With HISS, we obtain for Cl substituting for C (next to 3 Al and 3 Zr) in Al4Zr2C5 (R-3m) (1 in 20) a density of states within about 0.4 eV of the Fermi energy of 0.074 states/eV per atom.
With DFT-r2SCAN, we obtain for A15 Cr3Rh (Pm-3n) a density of states within about 0.4 eV of the Fermi energy of 1.373 states/eV per atom.
Calculations on PbAgBi (Cmc21) with WC yield a density of states within about 0.4 eV of the Fermi energy of 0.347 states/eV per atom.
Calculations on the neutral indium vacancy in Nb2In (I4/mmm) (periodic cell with 27 atoms) with SG4 yield a density of states within about 0.4 eV of the Fermi energy of 0.896 states/eV per atom.
Calculations on substitutional lead on the antimony site in CaFe4Sb12 skutterudite (1/24 substitution) with DFT-r2SCAN yield a density of states within about 0.4 eV of the Fermi energy of 0.445 states/eV per atom, an electron spin polarization in an energy window around EF of -76.53 %, a total magnetic moment per cell of 4.975 μ_B and a maximum local spin moment of 1.171 μ_B.
With optPBE-vdW, we obtain for Ca2Pt4NiGe3 (P-4m2) a density of states within about 0.4 eV of the Fermi energy of 0.636 states/eV per atom.
With rev-vdW-DF2, we obtain for the neutral platinum vacancy in Pt2Pd3 (I4/mmm) (periodic cell with 25 atoms) a density of states within about 0.4 eV of the Fermi energy of 1.619 states/eV per atom.
With DFT-r2SCAN, we obtain for Pd6ZnIn5 (C2/m) a density of states within about 0.4 eV of the Fermi energy of 0.330 states/eV per atom.